Within rev-vdW-DF2, a single copper atom substituted into the molybdenum lattice 2.5 Å beneath the (111) face (remark: this method missed its lab check on pure metals; reference state: run without spin, though it may be magnetic) is found to have an E_segr from a like site at 5.2 Å depth to this site (negative if exothermic) of -0.01 eV.
Sc_Au at the (111) intrinsic stacking fault in Au (gold) [No. 225] was studied in r2SCAN (VASP) (remark: not checked against measurements), where its segregation energy at the site closest to the fault plane (negative = bound) equals 0.021 eV and its ΔE_seg (most favorable site near the fault, negative = segregation favored) equals -0.006 eV.
Pt interstitial at the (111) coherent twin boundary in Si (silicon) [No. 227] (charge 0) was studied in PBEsol on rescaled r2SCAN geometries (VASP) (remark: not checked against measurements), where its segregation energy for the most stable site in the planar fault, with negative values meaning binding equals -0.195 eV.
Sn_Ga at the (111) intrinsic stacking fault in GaAs (gallium arsenide) [No. 216] (charge +1) was studied in HSE06 on r2SCAN geometries (VASP) (remark: not checked against measurements; uncertain by about 0.005 eV from the potential step across the fault), where its dopant segregation energy at the site closest to the fault plane, taken from the side of the polar fault with the lower dopant energy, negative values meaning segregation is favored equals -0.032 eV.
Within PBEsol on rescaled r2SCAN geometries (VASP), Se substituting for P at the (111) coherent twin boundary in InP (indium phosphide) [No. 216] (a rotation twin, charge +1) (remark: not checked against measurements; uncertain by about 0.005 eV from the potential step across the fault) is found to have a dopant segregation energy at the site closest to the fault plane, taken from the side of the polar fault with the lower dopant energy, negative values meaning segregation is favored of -0.009 eV.
Within r²SCAN, Na interstitial at the (0001) I2 stacking fault in ZnO (zinc oxide) [No. 186] (charge +1) (remark: not checked against measurements) is found to have a minimum segregation energy over sites in the planar fault, for the side of the polar fault on which the defect has the lower energy, negative if bound to the fault of 0.739 eV and a dopant segregation energy at the most favorable site near the fault, taken from the side of the polar fault with the lower dopant energy, negative values meaning segregation is favored of 0.004 eV.
The Zr monovacancy at an I₂-type intrinsic stacking fault on the (0001) plane of Zr (zirconium) [No. 194] was studied in RPBE on r2SCAN geometries (remark: not checked against measurements), where its segregation energy at the site closest to the fault plane (negative = bound) equals 0.037 eV and its ΔE_seg (most favorable site near the fault, negative = segregation favored) equals -0.057 eV.
Within RPBE on r2SCAN geometries, P substituting for Nb at the (112) coherent twin boundary in Nb (niobium) [No. 229] (after sliding sideways from the ideal structure) (remark: not checked against measurements; the reference site may not be converged) is found to have a segregation energy at the site closest to the fault plane (negative = bound) of -0.215 eV and a ΔE_seg (most favorable site near the fault, negative = segregation favored) of -0.270 eV.